crystal & space group & system & theory & remark & result \\
\hline
Hf6VBi2 & P31m & tin-for-bismuth substitution, sublattice concentration 1/6 & DFT-PBEsol & - & density of states N(E) averaged over approximately EF ± 0.4 eV 0.777 states/eV per atom \\
YScO3 & Pnma & (001) surface, 5.4 Å film & DFT (LDA) & doubtful: it includes the strain energy of another functional's geometry & surface energy σ 1.68 J/m^2 \\
SnZnO2 (010) & Pm & 15.3 Å thin film & hybrid DFT (HSE06) & - & calculated minimum direct band gap 2.159 eV \\
Zr2ZnN & Cmcm & - & MACE-MPA-0 (machine-learned potential) & - & ΔEf -1.05 eV/atom \\
CrPd2Au6 (001) & C2/m & 6.1 Å thin film & TM & not the ground state & total magnetic moment per atom 0.43 Bohr magnetons per atom \\
Cd3ZnSTe3 & R3m & - & hybrid DFT (HSE06) & - & a-axis lattice constant 4.442 Å; unit cell dimension c 43.73 Å \\
Ni6Zn2Ge & P-62m & - & DFT (r2SCAN) & - & density of states N(E) averaged over approximately EF ± 0.4 eV 0.830 states/eV per atom \\
LiCa2NSe & C2/m & - & PET-OMAD-S (machine-learned potential) & - & volume per atom 17.9 A^3/atom \\
CsMgH3 & R-3m & sodium-for-magnesium substitution (site 1 of 2), dopant: Na, 16.7% & mBJ & - & total spin magnetic moment of the cell 1 μB; maximum site-projected spin moment 0.078 μB \\
Mg3ZnAl (110) & C2/m & 16.7 Å thin film & DFT-PBEsol & - & workfunction 3.79 eV \\
ordered GaSe0.75S0.25 & Pmn21 & neutral gallium monovacancy (site 1 of 4), 32 atoms/cell & r2SCANh & doubtful & total spin magnetic moment of the cell 0.500 μB; maximum site-projected spin moment 0.055 μB \\
Ir2AuTe4 & Fd-3m & neutral Te vacancy, 56-atom cell, from the pure elements & DFT (r2SCAN) & - & defect formation energy 2.81 eV \\